DFT results

Experimentally, Cu2O (Pn-3m) has a band gap of 2.1 eV (298 K). With HSE06+D3(BJ), we obtain for cuprite Cu2O a theoretical smallest direct gap of 2.097 eV.

With GW (G0W0@PBE), we obtain for Mg2PBr (R3m, no. 160) (lattice fixed to that of Mg2PI) a theoretical smallest direct gap of 1.400 eV.

Calculations on H2TaNbO6 (R-3, no. 148) with r2SCAN meta-GGA yield a theoretical smallest direct gap of 3.089 eV.

Calculations on L21 NbFe2Al with GW (G0W0@PBEsol) (remark: doubtful: the step to a band edge, which was taken from another method's bands, may not hold here) yield a theoretical smallest direct gap of 0.247 eV.